First-principles data

crystal	space group	system	method	remark	E<sub>surf</sub> [J/m^2]	expt.
PtZnAl4	I422	(100) surface, 12.3 Å film	DFT (LDA)	-	1.32	-
(11-20)-oriented SnSi<sub>3</sub>C<sub>2</sub>Ge<sub>2</sub> surface	P3m1	thickness t = 3.6 Å	DFT-PBE	-	0.51	-
(101)-oriented Zr<sub>2</sub>Si surface	I4/mcm	thickness t = 10.3 Å	RPBE	doubtful: it includes the strain energy of another functional's geometry	1.92	-
(100)-oriented orthorhombic Ag<sub>3</sub>Sn surface	-	thickness t = 9.8 Å	PBE+D3(BJ)	doubtful: it includes the strain energy of another functional's geometry	1.05	-
TaNbAsP	Imm2	(100) surface, 8.3 Å film	DFT-PBE	doubtful: it includes the strain energy of another functional's geometry	2.44	-
(010)-oriented HfZrO<sub>4</sub> surface	Cmmm	thickness t = 13.8 Å	MACE-MPA-0 (machine-learned potential)	-	0.77	-
(001)-oriented W<sub>2</sub>Mo<sub>5</sub> surface	C2/m	thickness t = 10.3 Å	DFT-r2SCAN	doubtful: it includes the strain energy of another functional's geometry	3.55	-
(010)-oriented HfSnO<sub>4</sub> surface	Cmmm	thickness t = 6.9 Å	PET-OMat-S (machine-learned potential)	-	0.94	-
(11-20)-oriented Li<sub>2</sub>TaNbO<sub>6</sub> surface	R-3	thickness t = 10.4 Å	revPBE	doubtful: it includes the strain energy of another functional's geometry	0.72	-
(100)-oriented LuNi<sub>2</sub>B<sub>2</sub>C surface	I4/mmm	thickness t = 6.9 Å	DFT (LDA)	doubtful: it includes the strain energy of another functional's geometry	2.71	-
scotlandite (PbSO<sub>3</sub>)	-	(010) surface, thickness t = 5.4 Å	PBE+rVV10L	doubtful: it includes the strain energy of another functional's geometry	0.40	-
β-Ga2O3	C2/m	(100) surface, 11.9 Å film	DFT-PBEsol	-	0.59	-
(11-20)-oriented TaCo<sub>2</sub>Cu surface	P3m1	thickness t = 4.0 Å	PET-OMat-S (machine-learned potential)	-	1.87	-
PbCdSSe	R3m	(11-20) surface, 4.2 Å film	r²SCAN+rVV10	-	0.39	-
ZrTiW2N2	Amm2	(010) surface, 10.6 Å film	DFT-PBE	doubtful: the cells may differ in a second way, such as a distortion that only some of them made, so their differences needn't come from the stated change	2.21	-
(100)-oriented WCrSi<sub>4</sub> surface	C2/m	thickness t = 3.8 Å	DFT-PBE	doubtful: it includes the strain energy of another functional's geometry	2.33	-
(11-20)-oriented NiCuAl surface	P3m1	thickness t = 4.0 Å	DFT-PBE	doubtful: it includes the strain energy of another functional's geometry	1.85	-
(11-20)-oriented ScCu<sub>2</sub>N<sub>2</sub>I surface	P-6m2	thickness t = 8.1 Å	PET-MAD-S 1.6 (machine-learned potential)	-	0.56	-
(010)-oriented TaNbBi<sub>2</sub> surface	Imm2	thickness t = 3.9 Å	WC	doubtful: it includes the strain energy of another functional's geometry	0.96	-
(010)-oriented Cd<sub>4</sub>SeTe<sub>3</sub> surface	Cm	thickness t = 6.9 Å	MACE-MPA-0 (machine-learned potential)	-	0.17	-
(11-20)-oriented CaZn<sub>2</sub>Sb<sub>2</sub> surface	P-3m1	thickness t = 8.7 Å	DFT-PBE	doubtful: it includes the strain energy of another functional's geometry	0.40	-
wurtzite ZnS	P63mc	(11-20) surface, 5.8 Å film	CHGNet 0.3.0 (machine-learned potential)	-	0.39	-
LaCo2Ge2	I4/mmm	(100) surface, 6.0 Å film	DFT-PBEsol	-	1.72	-
(001)-oriented Cd surface	I4/mmm	thickness t = 13.0 Å	WC	doubtful: it includes the strain energy of another functional's geometry	0.91	Cd (phase not stated): mean surface energy = 0.675 J/m² (563 to 573 K)